Computed values

At the r2SCAN+D3(BJ)-ATM level, dipotassium trisulfide (space group Cmc2_1) (+3% biaxial strain parallel to (001)) (remark: without LO-TO splitting) shows a highest-frequency Γ mode without LO–TO splitting of 460 cm⁻¹.
When Si0.5Ge0.5 (alloy, amorphous) is measured, the optical gap is 1.45 eV (film, hydrogenated a-Si,Ge:H, about 50 at.% Ge, glow discharge, Tauc plot). According to HSE06@PBE, zinc-blende Si0.5Ge0.5 ([110], [001] shear strain component = +3.38%) has a calculated bandgap energy of 0.9 eV.
According to r2SCAN+D3(BJ), silver(I) nitrite (space group Imm2) (ε_[100] = +2.4%, uniaxial) has an electron effective mass of 1.70 mₑ.
According to GGA-PBE, an ultrathin sheet of ZrSn2S6 (in-plane εxx = εyy = -0.5%) has a CBM depth below vacuum of 5.7 eV.
According to GGA-PBEsol, W2MoO9 (space group Cmmm) (ε_[010] = -1.5%, uniaxial) has a maximum distance from W to its first-shell neighbors of 1.913 Å and an avg. transverse strain εT of 0.209 %.
According to r2SCAN+D3(BJ)-ATM, tungsten(IV) sulfide (space group P6_3/mmc) has a lowest Γ-point phonon frequency excluding acoustic modes (imaginary reported as negative) of 23.60 cm⁻¹.
According to LDA, PdMnTe2Se2 (space group P2/m) has a density of electronic states g(E) within roughly 0.2 eV on either side of the Fermi level of 0.557 states/eV per atom, a spin polarization near the Fermi level of -30.67 % and a largest local spin magnetic moment μ_spin of 2.502 μ_B.
According to HSE, BiGaO3 (space group I4/mcm) has a calculated bandgap energy of 2.5 eV.